Calculated properties

| formula | symmetry | system | method | result |
|---|---|---|---|---|
| Y6MnSi2S14 | P3, No. 143 | - | DFT-r2SCAN | average on-site IFC (Y) 115 N/m; average on-site IFC (Mn) 84 N/m; average on-site IFC (Si) 313 N/m; average on-site IFC (S) 135 N/m |
| AgNi(SO4)2 | P-1, No. 2 | calculated at 300 K | r2SCAN+U | lattice thermal conductivity κL in the a direction 1.3 W/m-K; lattice contribution to the b-axis thermal conductivity 1.3 W/m-K; lattice thermal conductivity κl in the c direction 0.89 W/m-K |